## (2×2)-O/Ru(0001) (0.25 ML, hcp hollow), surface O atom (bonded to Ru, and to Ti of the adsorbate; 0.8 Å above the adsorbate-free surface's top heavy atom) beside reacted TiBr4 (split into Br3Ti (on O and Ru) and Br (on Ru)), coverage 0.99 per nm²
r2SCAN+rVV10 results
remark: other products may be lower
O–Ru bond length: 2.04 Å
interatomic distance of the O-Ti bond (substrate to adsorbate): 1.71 Å